Simulation summary

Calculations on TaTi$_{2}$N$_{3}$ (P6$_{3}$mc) (constrained to the TaW$_{2}$N$_{3}$ lattice) with r2SCAN meta-GGA yield a N(E) within ~0.4 eV of E$_{F}$ of 0.458 states/eV per atom, a spin polarization ratio near the Fermi energy of -7.08 % and a max. atomic spin moment m$_{s}$ of 0.329 Bohr magnetons.

With GGA-PBEsol, we obtain for CsTlTiF$_{6}$ (P312) a ΔH$_{f}$ of -3.0 eV per atom.

With PET-OMat-S (machine-learned potential), we obtain for ordered Ta$_{0.6}$Nb$_{0.4}$ (R-3m) (constrained to the Ta$_{3}$Mo$_{2}$ lattice) (remark: without LO-TO splitting) a maximum zone-center phonon frequency (no LO-TO splitting) of 211 cm-1.

Calculations on Hf$_{2}$ZrS$_{4}$Se$_{2}$ (Cm) with rVV10 yield a lowest q = 0 optical phonon frequency ν$_{opt}$ (minus sign if imaginary) of 52.86 cm-1.

Experiment gives unstrained ZnSnO3 (R3c) a band gap of 3.4 eV. Calculations on LN-type ZnSnO$_{3}$ (+3% equibiaxial strain in (11-20)) with HSE06 hybrid DFT yield a theoretical bandgap of 2.7 eV.

With rSCAN, we obtain for 2H-TaS2 (P63/mmc) a theoretical bandgap of 0.0 eV.

Calculations on ZnAl$_{6}$SiN$_{8}$ (P-42m) with r2SCAN meta-GGA (remark: without LO-TO splitting) yield a maximum zone-center phonon frequency (no LO-TO splitting) of 866 cm-1.

With rev-vdW-DF2, we obtain for Sc$_{3}$SiTe$_{2}$ (Immm) a theoretical bandgap of 0.0 eV.

Calculations on BaMgSb (I4/mmm) with HSE06 hybrid DFT (remark: without LO-TO splitting) yield a maximum zone-center phonon frequency (no LO-TO splitting) of 215 cm-1.

Calculations on Na$_{2}$YBiO$_{4}$ (P2/m) (under 5 GPa) with r2SCAN meta-GGA (remark: without LO-TO splitting) yield a maximum zone-center phonon frequency (no LO-TO splitting) of 500 cm-1.

With GFN1-xTB (tight binding), we obtain for ordered Sn$_{0.125}$Ge$_{0.125}$Si$_{0.75}$ (P-42m) (-1.2% equibiaxial strain in (001)) a cell volume per atom of 23 Å^3/atom.

With GGA-PBEsol, we obtain for L10 VIr (P4/mmm) (-0.5% biaxial strain in the (100) plane) (remark: without LO-TO splitting) a maximum zone-center phonon frequency (no LO-TO splitting) of 251 cm-1.